Simulation summary

Calculations on Cd on the Sb site (4-fold site) in Ba<sub>2</sub>Cu<sub>4</sub>AsSb<sub>3</sub> [C222] (on 1 of 9 sublattice sites) with DFT (PBEsol) yield a ΔE<sub>sub</sub> of 0.69 eV.
Calculations on ZrTi<sub>3</sub>V<sub>2</sub>C<sub>6</sub> [C2/m] with DFT (PBEsol) yield a ΔE<sub>f</sub> of -0.74 eV atom⁻¹.
With hybrid DFT (HSE06), we obtain for ZrCuAl [P-6m2] a density of electronic states g(E) within roughly 0.4 eV on either side of the Fermi level of 0.413 states/eV per atom.
Calculations on Se on the Cl site in KO<sub>2</sub>Cl [Cmcm] (on 1 of 8 sublattice sites) with r2SCAN0 yield a calculated largest gap near E<sub>F</sub> of 3.232 eV, a calculated energy gap between occupied and unoccupied states of 3.232 eV, a total spin magnetic moment of the cell of 1 μ_B and a maximum site-projected spin moment of 0.338 μ_B.
Calculations on Fe3Pt2Pd [P4/mmm] with DFT (PBEsol) yield an incompressibility of 220 GPa.
With DFT (PBEsol), we obtain for Cl substituting for O (site 1 of 2) in TaTi2O6 [P42/mnm] (1 in 24) a density of electronic states g(E) within roughly 0.4 eV on either side of the Fermi level of 0.495 states/eV per atom, a spin polarization around the Fermi energy of 38.50 %, a total spin magnetic moment of the cell of 4.271 μ_B and a maximum site-projected spin moment of 0.386 μ_B.
With SevenNet-0 (machine-learned potential), we obtain for TiV2Mn [Immm] (remark: doubtful: it relaxed to a cell whose proportions differ from the given one's by over 8%) an average volume per atom of 13.3 Å³/atom.
Calculations on the (10-10) face of HfNiGe [P6<sub>3</sub>mc] (thickness t = 14.0 Å) with DFT (PBEsol) yield a surface energy σ of 2.44 J m⁻².
Calculations on the (100) surface of GdCr2Si2 [I4/mmm] (7.6 Å film) with PET-OMat-S (machine-learned potential) yield a surface energy σ of 1.99 J m⁻².
Calculations on Au<sub>3</sub>ZnSn<sub>3</sub> [R-3] with OFR2 (remark: doubtful: it includes the strain energy of another functional's geometry) yield a ΔE<sub>f</sub> of -0.06 eV atom⁻¹.
With BEEF-vdW, we obtain for the (100) surface of TaW5Mo [Fmm2] (7.9 Å film) a density of electronic states g(E) within roughly 0.2 eV on either side of the Fermi level of 0.874 states/eV per atom.
Calculations on the (010) face of TiNiCu<sub>2</sub> [P2<sub>1</sub>/m] (thickness t = 7.5 Å) with DFT (r2SCAN) yield a vacuum work function of 4.10 eV.
Calculations on Al<sub>4</sub>GaN<sub>3</sub>As<sub>2</sub> [P1] with hybrid DFT (HSE06) yield an energy of mixing ΔE<sub>mix</sub> (reference states: Ga<sub>5</sub>N<sub>3</sub>As<sub>2</sub> and Al<sub>5</sub>N<sub>3</sub>As<sub>2</sub>, both in space group C2) of 16.42 meV atom⁻¹.
With DFT (PBEsol), we obtain for Sb substituting for Ge in Zr3TiVGe3 [P-31m] (1 in 12) a density of electronic states g(E) within roughly 0.4 eV on either side of the Fermi level of 0.634 states/eV per atom.
With hybrid DFT (HSE06), we obtain for the (10-11) face of Cu<sub>7</sub>In<sub>6</sub> [R-3m] (thickness t = 8.9 Å) (remark: doubtful: it includes the strain energy of another functional's geometry) a surface energy σ of 0.65 J m⁻².
With DFT (r2SCAN), we obtain for the (10-10) surface of InAl2C [P63/mmc] (5.4 Å film) a density of electronic states g(E) within roughly 0.2 eV on either side of the Fermi level of 0.208 states/eV per atom.